amorphous In-Ga mixed oxide with a molar In-to-Ga ratio of 3:1, In atom (with a share of the trapped electrons; neighbours O at 2.10, 2.14 and 2.19 Å; nearest metal Ga at 2.64 Å; 2.02 Å from the defect) at an O vacancy (charge 0; the missing O was bonded to 1 In and 2 Ga; nearest metals Ga at 2.0 Å, In at 2.0 Å, Ga at 2.7 Å, Ga at 3.2 Å and In at 3.5 Å); r²SCAN (remark: a learned potential made the glass); gain of s electrons in the atom's sphere (relative to the same atom without the defect) 0.18
amorphous In-Ga-Zn-O (In:Ga:Zn = 1:4:1), In atom (with a share of the trapped electrons; neighbours O at 2.09, 2.14, 2.24, 2.31 and 2.59 Å; nearest metal In at 2.82 Å; 3.92 Å from the defect) at interstitial H (charge -1; as a hydroxyl; nearest metals Ga at 2.4 Å, Ga at 2.5 Å, In at 2.6 Å, Ga at 2.7 Å and In at 2.9 Å); r²SCAN (remark: a learned potential made the glass; metals trap two of the electrons, and in HSE06 such forms are almost never as stable as charge +1; includes a lasting rearrangement of the glass); gain of s electrons in the atom's sphere (relative to the same atom without the defect) 0.07
amorphous In-Ga-Zn-O (In:Ga:Zn = 3:2:1), Ga atom (with a share of the trapped electrons; neighbours O at 1.85, 1.89 and 1.92 Å; nearest metal In at 2.69 Å; 1.4 Å from the defect) at an O vacancy (charge 0; the missing O was bonded to 3 In and 1 Ga; nearest metals Ga at 1.4 Å, In at 1.8 Å, In at 2.3 Å, In at 2.9 Å and Ga at 3.7 Å); r²SCAN (remark: a learned potential made the glass; the structure isn't a minimum in HSE06); gain of s electrons in the atom's sphere (relative to the same atom without the defect) 0.08
amorphous In-Ga-Zn-O (In:Ga:Zn = 2:2:1), Ga atom (with a share of the trapped electrons; neighbours O at 1.87, 1.89 and 1.94 Å; nearest metal In at 2.65 Å; 4.68 Å from the defect) at interstitial H (charge -1; as a hydroxyl; nearest metals Ga at 2.3 Å, In at 2.5 Å, In at 2.7 Å, In at 2.9 Å and Zn at 3.2 Å); r²SCAN (remark: a learned potential made the glass; metals trap two of the electrons, and in HSE06 such forms are almost never as stable as charge +1); gain of s electrons in the atom's sphere (relative to the same atom without the defect) 0.09
amorphous In-Zn mixed oxide with a molar In-to-Zn ratio of 1:3, In atom (with a share of the trapped electrons; neighbours O at 2.16, 2.20, 2.27, 2.36 and 2.44 Å; nearest metal Zn at 3.07 Å; 1.9 Å from the defect) at an O vacancy (charge 0; the missing O was bonded to 2 In and 1 Zn; nearest metals Zn at 1.6 Å, In at 1.9 Å, In at 2.3 Å, Zn at 2.7 Å and Zn at 3.1 Å); r²SCAN (remark: a learned potential made the glass; it may ionize in a larger cell); gain of s electrons in the atom's sphere (relative to the same atom without the defect) 0.10
amorphous In-Ga-Zn oxide (In:Ga:Zn = 5:1:3), In atom (with a share of the trapped electrons; neighbours O at 2.17, 2.23, 2.24 and 2.25 Å; nearest metal Zn at 2.64 Å; 3.34 Å from the defect) at interstitial H (charge -1; as a hydroxyl; nearest metals Zn at 2.4 Å, Zn at 2.5 Å, In at 2.5 Å, In at 2.9 Å and In at 3.3 Å); r²SCAN (remark: a learned potential made the glass; it may ionize in a larger cell; metals trap two of the electrons, and in HSE06 such forms are almost never as stable as charge +1; includes a lasting rearrangement of the glass); gain of s electrons in the atom's sphere (relative to the same atom without the defect) 0.13
amorphous In-Ga-Zn-O (In:Ga:Zn = 1:3:6), Ga atom (with a share of the trapped electrons; neighbours O at 1.82, 1.85 and 2.00 Å; nearest metal Ga at 2.53 Å; 1.67 Å from the defect) at an O vacancy (charge 0; the missing O was bonded to 1 In, 2 Ga and 1 Zn; nearest metals Ga at 1.6 Å, Ga at 1.7 Å, Zn at 1.8 Å, In at 2.8 Å and Ga at 3.2 Å); r²SCAN (remark: a learned potential made the glass); gain of s electrons in the atom's sphere (relative to the same atom without the defect) 0.05
amorphous In-Zn oxide (In:Zn = 2:1), In atom (with a share of the trapped electrons; neighbours O at 2.19, 2.20, 2.30, 2.32 and 2.32 Å; nearest metal In at 3.04 Å; 2.42 Å from the defect) at interstitial H (charge -1; as a hydroxyl; nearest metals In at 2.3 Å, Zn at 2.3 Å, In at 2.4 Å, In at 2.5 Å and In at 2.9 Å); r²SCAN (remark: a learned potential made the glass; it may ionize in a larger cell; metals trap two of the electrons, and in HSE06 such forms are almost never as stable as charge +1; includes a lasting rearrangement of the glass); gain of s electrons in the atom's sphere (relative to the same atom without the defect) 0.10
amorphous InGaZnO4, Zn atom (with a share of the trapped electrons; neighbours O at 1.99, 2.02, 2.04 and 2.19 Å; nearest metal In at 2.73 Å; 2.15 Å from the defect) at an O vacancy (charge 0; the missing O was bonded to 2 In, 1 Ga and 1 Zn; nearest metals In at 2.1 Å, Zn at 2.2 Å, In at 2.3 Å, Ga at 2.4 Å and Zn at 3.3 Å); r²SCAN (remark: a learned potential made the glass); gain of s electrons in the atom's sphere (relative to the same atom without the defect) 0.05
amorphous In-Ga-Zn oxide (In:Ga:Zn = 1:1:4), Zn atom (with a share of the trapped electrons; neighbours O at 1.91, 2.01 and 2.04 Å; nearest metal Ga at 2.50 Å; 3.28 Å from the defect) at interstitial H (charge -1; as a hydroxyl; nearest metals Zn at 2.5 Å, Zn at 2.5 Å, Zn at 2.5 Å, Zn at 2.6 Å and Zn at 3.1 Å); r²SCAN (remark: a learned potential made the glass; metals trap two of the electrons, and in HSE06 such forms are almost never as stable as charge +1); gain of s electrons in the atom's sphere (relative to the same atom without the defect) 0.05
amorphous Ga-Zn mixed oxide with a molar Ga-to-Zn ratio of 1:5, Ga atom (with a share of the trapped electrons; neighbours O at 1.84, 1.86 and 1.91 Å; nearest metal Ga at 2.59 Å; 1.44 Å from the defect) at an O vacancy (charge 0; the missing O was bonded to 2 Ga and 1 Zn; nearest metals Ga at 1.4 Å, Ga at 1.6 Å, Zn at 1.7 Å, Zn at 3.3 Å and Zn at 3.4 Å); r²SCAN (remark: a learned potential made the glass); gain of s electrons in the atom's sphere (relative to the same atom without the defect) 0.06
amorphous In-Ga-Zn oxide (In:Ga:Zn = 3:1:2), In atom (with a share of the trapped electrons; neighbours O at 2.15, 2.20, 2.24, 2.25 and 2.27 Å; nearest metal In at 3.13 Å; 1.78 Å from the defect) at an O vacancy (charge 0; the missing O was bonded to 3 In; nearest metals In at 1.8 Å, In at 1.8 Å, In at 2.1 Å, Ga at 3.6 Å and Zn at 3.7 Å); r²SCAN (remark: a learned potential made the glass); gain of s electrons in the atom's sphere (relative to the same atom without the defect) 0.06
amorphous Ga-Zn oxide (Ga:Zn = 1:2), Zn atom (with a share of the trapped electrons; neighbours O at 1.94, 1.98 and 2.00 Å; nearest metal Zn at 2.50 Å; 1.76 Å from the defect) at an O vacancy holding one H (charge -1; as H on metal; the missing O was bonded to 4 Zn; nearest metals Zn at 1.6 Å, Zn at 1.8 Å, Zn at 1.9 Å, Zn at 2.1 Å and Zn at 2.9 Å); r²SCAN (remark: a learned potential made the glass; it may ionize in a larger cell; metals trap two of the electrons, and in HSE06 such forms are almost never as stable as charge +1); gain of s electrons in the atom's sphere (relative to the same atom without the defect) 0.07
amorphous Ga-Zn oxide (Ga:Zn = 1:1), Ga atom (with a share of the trapped electrons; neighbours O at 1.88, 1.90 and 1.98 Å; nearest metal Zn at 2.33 Å; 4.4 Å from the defect) at interstitial H (charge -1; as a hydroxyl; nearest metals Zn at 2.3 Å, Ga at 2.3 Å, Ga at 2.5 Å, Ga at 3.2 Å and Zn at 3.3 Å); r²SCAN (remark: a learned potential made the glass; it may ionize in a larger cell; metals trap two of the electrons, and in HSE06 such forms are almost never as stable as charge +1; includes a lasting rearrangement of the glass); gain of s electrons in the atom's sphere (relative to the same atom without the defect) 0.15
amorphous In-Ga-Zn-O (In:Ga:Zn = 4:2:3), In atom (with a share of the trapped electrons; neighbours O at 2.12, 2.20, 2.21, 2.23 and 2.29 Å; nearest metal In at 2.81 Å; 2.09 Å from the defect) at an O vacancy (charge 0; the missing O was bonded to 3 In; nearest metals In at 1.5 Å, In at 2.1 Å, In at 2.5 Å, Zn at 2.8 Å and Zn at 3.3 Å); r²SCAN (remark: a learned potential made the glass); gain of s electrons in the atom's sphere (relative to the same atom without the defect) 0.06
amorphous In-Ga-Zn-O (In:Ga:Zn = 1:1:2), Ga atom (with a share of the trapped electrons; neighbours O at 1.86, 1.92 and 1.96 Å; nearest metal Zn at 2.57 Å; 1.54 Å from the defect) at an O vacancy (charge 0; the missing O was bonded to 1 Ga and 2 Zn; nearest metals Ga at 1.5 Å, Zn at 1.6 Å, Zn at 2.0 Å, Zn at 3.5 Å and Zn at 3.6 Å); r²SCAN (remark: a learned potential made the glass); gain of s electrons in the atom's sphere (relative to the same atom without the defect) 0.09
amorphous Ga2O3, Ga atom (with a share of the trapped electrons; neighbours O at 1.88, 1.98 and 2.04 Å; nearest metal Ga at 2.63 Å; 1.52 Å from the defect) at an O vacancy (charge 0; the missing O was bonded to 3 Ga; nearest metals Ga at 1.5 Å, Ga at 1.6 Å, Ga at 2.5 Å, Ga at 3.3 Å and Ga at 3.3 Å); r²SCAN (remark: a learned potential made the glass); gain of s electrons in the atom's sphere (relative to the same atom without the defect) 0.13
amorphous In-Ga-Zn oxide (In:Ga:Zn = 2:1:2), In atom (with a share of the trapped electrons; neighbours O at 2.15, 2.19, 2.19 and 2.19 Å; nearest metal Zn at 2.76 Å; 1.76 Å from the defect) at an O vacancy (charge 0; the missing O was bonded to 1 In, 1 Ga and 1 Zn; nearest metals Zn at 1.7 Å, In at 1.8 Å, Ga at 2.4 Å, Zn at 2.9 Å and In at 3.2 Å); r²SCAN (remark: a learned potential made the glass); gain of s electrons in the atom's sphere (relative to the same atom without the defect) 0.07
amorphous In-Ga-Zn-O (In:Ga:Zn = 4:1:1), In atom (with a share of the trapped electrons; neighbours O at 2.04, 2.14, 2.17 and 2.21 Å; nearest metal In at 3.14 Å; 1.96 Å from the defect) at an O vacancy (charge 0; the missing O was bonded to 4 In; nearest metals In at 1.6 Å, In at 2.0 Å, In at 2.2 Å, In at 2.6 Å and Ga at 3.7 Å); r²SCAN (remark: a learned potential made the glass; it may ionize in a larger cell); gain of s electrons in the atom's sphere (relative to the same atom without the defect) 0.06
amorphous In-Ga-Zn-O (In:Ga:Zn = 1:2:1), In atom (with a share of the trapped electrons; neighbours O at 2.14, 2.15, 2.21 and 2.41 Å; nearest metal Ga at 2.67 Å; 1.85 Å from the defect) at an O vacancy holding one H (charge -1; as H on metal; the missing O was bonded to 2 In and 1 Ga; nearest metals Ga at 1.6 Å, In at 1.9 Å, In at 2.3 Å, In at 3.2 Å and Zn at 3.3 Å); r²SCAN (remark: a learned potential made the glass; metals trap two of the electrons, and in HSE06 such forms are almost never as stable as charge +1); gain of s electrons in the atom's sphere (relative to the same atom without the defect) 0.13
amorphous In-Ga-Zn oxide (In:Ga:Zn = 5:1:6), In atom (with a share of the trapped electrons; neighbours O at 2.15, 2.18 and 2.18 Å; nearest metal In at 3.07 Å; 2.86 Å from the defect) at interstitial H (charge -1; as a hydroxyl; nearest metals Zn at 2.4 Å, Zn at 2.5 Å, In at 2.5 Å, Zn at 2.5 Å and In at 2.9 Å); r²SCAN (remark: a learned potential made the glass; metals trap two of the electrons, and in HSE06 such forms are almost never as stable as charge +1; includes a lasting rearrangement of the glass); gain of s electrons in the atom's sphere (relative to the same atom without the defect) 0.16
amorphous In-Ga-Zn oxide (In:Ga:Zn = 1:3:2), Zn atom (with a share of the trapped electrons; neighbours O at 1.88, 2.01 and 2.14 Å; nearest metal Ga at 2.44 Å; 1.4 Å from the defect) at an O vacancy (charge 0; the missing O was bonded to 1 Ga and 3 Zn; nearest metals Zn at 1.4 Å, Ga at 1.6 Å, Zn at 2.0 Å, Zn at 2.0 Å and Ga at 3.1 Å); r²SCAN (remark: a learned potential made the glass); gain of s electrons in the atom's sphere (relative to the same atom without the defect) 0.09
amorphous In-Ga oxide (In:Ga = 1:5), Ga atom (with a share of the trapped electrons; neighbours O at 1.91, 1.94, 2.05 and 2.14 Å; nearest metal In at 2.64 Å; 1.76 Å from the defect) at an O vacancy (charge 0; the missing O was bonded to 1 In and 2 Ga; nearest metals In at 1.5 Å, Ga at 1.8 Å, Ga at 2.5 Å, Ga at 3.4 Å and Ga at 3.7 Å); r²SCAN (remark: a learned potential made the glass); gain of s electrons in the atom's sphere (relative to the same atom without the defect) 0.09
amorphous In-Ga-Zn oxide (In:Ga:Zn = 2:1:3), In atom (with a share of the trapped electrons; neighbours O at 2.12, 2.12, 2.17 and 2.21 Å; nearest metal Ga at 2.83 Å; 1.94 Å from the defect) at an O vacancy (charge 0; the missing O was bonded to 1 In, 2 Ga and 1 Zn; nearest metals Ga at 1.5 Å, In at 1.9 Å, Zn at 2.0 Å, Ga at 2.4 Å and In at 3.2 Å); r²SCAN (remark: a learned potential made the glass); gain of s electrons in the atom's sphere (relative to the same atom without the defect) 0.05